Computed values

* a rearranged form of bare β-Ga2O3(010), after adsorbing 5.1 HBr per nm², 1.37 nm² cell: r²SCAN+rVV10 (remark: a rebuilt layer, which a real surface needn't reach; from a provisional projection) average O-Ga back-bond ICOHP before surface modification (bonds that stay intact, surface O that receives 1 added H) -5.88 eV, mean ICOHP of the intact O–Ga back bonds after modification, for surface O bonded to 1 added H -5.45 eV